crystal & case & theory & remark & ¹⁷O quadrupole coupling constant (C_Q) [MHz] \\
\hline
amorphous InGaZnO4 (a-InGaZnO4) & O atom (bonded to 1 In, 2 Ga and 1 Zn; 3.12 Å from the defect) at an O vacancy holding one H (charge +1; as H on metal; the missing O was bonded to 1 In and 3 Ga; nearest metals Ga at 2.0 Å, Ga at 2.3 Å, Ga at 2.4 Å, In at 2.5 Å and Ga at 3.7 Å) & LAK on r2SCAN geometries & such values missed their lab check; a learned potential made the glass & 2.29 \\